Simulation summary

formula  space group  case  method  remark  result
MgGe₃O₄  Amm2, orthorhombic  -  r2SCAN  -  theoretical direct band gap 2.204 eV
BiAsSeTe₂  -  2D form, keeping the BiSbSeTe₂ lattice  HSE06  -  E_vac − E_VBM 5.50 eV
yttrium indate  R32, rhombohedral  -  r2SCAN  -  bulk modulus 161 GPa
Mg2TiSiO6  R3  -  GW (G₀W₀@PBEsol)  -  theoretical direct band gap 6.025 eV
PbSiGe₂  Pmm2, orthorhombic  applied [100]–[001] shear of +4.5%  MACE-MPA-0 (machine-learned potential)  -  strain energy per atom 4.321 meV/atom; tangential stress 1.155 GPa
hexagonal cadmium(II) telluride  -  under biaxial strain of -1% in the (0001) plane  SevenNet-0 (machine-learned potential)  -  strain energy per atom 1.279 meV/atom; average in-plane stress (tensile positive) -0.562 GPa
CoMgF4  Cmmm  -  LAK  doubtful: it includes the strain energy of another functional's geometry  formation energy -3.24 eV per atom
MgVPCl  P4/mmm, tetragonal  under biaxial strain of -0.75% in the (001) plane  PBEsol  doubtful  electronic density of states near the Fermi level (within about 0.4 eV) 0.688 states/eV per atom
sodium metagermanate  Cmc2₁, orthorhombic  at 20 GPa  GW (G₀W₀@PBE)  -  theoretical direct band gap 5.395 eV
IrCo₃GeSi₃  R3, rhombohedral  -  PET-OMat-S (machine-learned potential)  -  average volume per atom 12.0 A^3/atom
Ti₅Se₄ (titanium selenide)  I4/m, tetragonal  under biaxial strain of +0.75% in the (001) plane  PET-MAD-S 1.6 (machine-learned potential)  -  strain energy per atom 1.171 meV/atom; average in-plane stress (tensile positive) 1.354 GPa
zirconium disulphide  -  2D form, isotropic in-plane strain of -1%  SevenNet-0+D3(BJ) (machine-learned potential)  -  lowest zone-center optical phonon frequency (negative if imaginary) 171.4 1/cm